Computed values

According to r2SCAN, intermetallic BaPdPtGa3 (Cmcm) has a R(450 nm) of 55 %, a R(550 nm) of 56 %, a R(633 nm) of 51 % and a R(650 nm) of 51 %. According to r²SCAN+rVV10, silver gallium telluride (Ag4GaTe5) (I4/m) has a ΔH_f of -0.1 eV/atom. At the r2SCAN level, lithium strontium silver antimonide (Li2SrAg2Sb2) (R-3m) shows an ε″ (interband, 0.5 eV) of 0.66, an ε″ (interband, 0.75 eV) of 0.39, an ε″ (interband, 1 eV) of 1.0, an ε″ (interband, 1.25 eV) of 1.5, an ε″ (interband, 1.5 eV) of 2.7 and an ε″ (interband, 2 eV) of 16. According to r2SCAN, Ba2(O2)F2 (C2/m) has an E(VB) − E(VB−1) of 0.03 eV. At the r2SCAN level, titanium aluminide (I41/amd) shows a ⟨q_Bader⟩(Ti) of 0.80 e and a ⟨q_Bader⟩(Al) of -0.80 e. At the r2SCAN level, lutetium manganese silicide (LuMnSi) (Pnma) shows a Si 3p orbital occupancy per atom of 3.3 and an occupied Si 3p band centre relative to E_F of -2.89 eV. At the r²SCAN+U level, YMn3(BO3)4 (R3) shows a spin splitting between the valence band edges of 1.09 eV and a conduction band edge splitting ΔE_c between spin channels of 2.39 eV. According to r2SCAN, intermetallic SrLa2Ag2Al7 (R-3m) has a hyperbolic bandwidth of 0.00 eV and an average interband ε₂ between 800 and 2500 nm of 36. At the r2SCAN level, gold tin germanide (Au5Sn2Ge2) (C2/m) shows a principal component of the electric field gradient at the tin site of -6.43 ×10²¹ V/m², an asymmetry parameter of the electric field gradient at Sn of 0.93, a principal component of the electric field gradient at the germanium site of -6.39 ×10²¹ V/m², an asymmetry parameter of the electric field gradient at Ge of 0.62, a magnitude of C_Q(Ge) of 30.3 MHz and a frequency of the uppermost Ge NQR line of 4.89 MHz. At the r2SCAN level, lithium silver plutonium chloride (Li2AgPuCl6) (R3) shows a volume of 23 Å^3/atom. According to r²SCAN+rVV10, C10H8AgN2O10V4 (P-1) has a magnetic moment of 0.0 Bohr magnetons per atom. According to r2SCAN, ordered Ba0.5Sr0.5AgH3 (C2/c) has a hole effective mass at 7° from the normal to the bc plane of 0.20 mₑ, an effective mass of holes at 7° to the c-axis of 0.54 mₑ and a hole effective mass along b of 4.5 mₑ. At the r²SCAN+rVV10 level, C4H12Br4CuN2 (C2/c) shows a hole effective mass along c of 2.9 mₑ and a hole effective mass along b of 38 mₑ. According to r²SCAN+U, Cs2U3WO12 (C2/m) has a volume of 19 Å^3/atom. At the r²SCAN+U level, CaMn3(P2O7)2 (P21/c) shows a shortest P–O bond length of 1.51 Å, a shortest Mn–O bond length of 2.14 Å and a shortest Ca–O bond length of 2.43 Å. At the r2SCAN level, calcium platinum germanide (CaPtGe3) (I4mm) shows an unscreened intraband plasma energy of 4.76 eV, a minimum unscreened ħω_p over polarizations of 4.31 eV, a lowest bulk plasmon energy of 15.87 eV, a −ε_1/ε_2 at 633 nm of 0.01, a percentage of solar radiation absorbed by an opaque slab of 42 % and a visible light transmittance of a 10 nm film of 28 %. At the r2SCAN level, silver bismuth fluoride (AgBiF4) (I41md) shows a CBM effective mass of 2.30 mₑ. At the r2SCAN level, calcium gadolinium aluminum oxide (CaGdAl3O7) (P21) shows a hole effective mass along the a axis of 3.9 mₑ, a hole effective mass along b of 20 mₑ and an effective mass of holes along c* of 22 mₑ. According to HSE06, SrPbCdO4 (P2/m) has a calculated VBM–CBM gap of 2.1 eV. According to r2SCAN, RaEuHfSnO6 (F-43m) has a mean Ra Bader volume of 23.5 Å³, a mean Eu Bader volume of 19.1 Å³, a mean Hf Bader volume of 9.7 Å³, a mean Sn Bader volume of 9.5 Å³ and a mean O Bader volume of 13.4 Å³. According to r2SCAN, FeCo3 (P4/nmm) has a 400–700 nm absorption cross section per volume of a sphere in water in the small-particle limit of 15 μm²/μm³ and a 700–1350 nm absorption cross section per volume of a sphere in water in the small-particle limit of 5.5 μm²/μm³. According to r²SCAN+rVV10, Y4Sb3Te (Pmmm) has a principal component of the electric field gradient at the tellurium site of -2.52 ×10²¹ V/m² and an asymmetry parameter of the electric field gradient at Te of 0.55. According to r2SCAN, intermetallic TaCoRuAl (F-43m) has a modulus of rigidity (G) of 108 GPa, an elastic modulus (E) of 280 GPa, a Poisson coefficient of 0.30, a volumetric mass density of 11 g/cc, a bulk modulus (K) of 228 GPa and a Ranganathan–Ostoja-Starzewski anisotropy index of 0.38. According to r²SCAN+rVV10, Fr2Ag2HfSe4 (C222) has a hole effective mass along the a axis of 0.59 mₑ, a hole effective mass along c of 0.67 mₑ and a hole effective mass along b of 31 mₑ.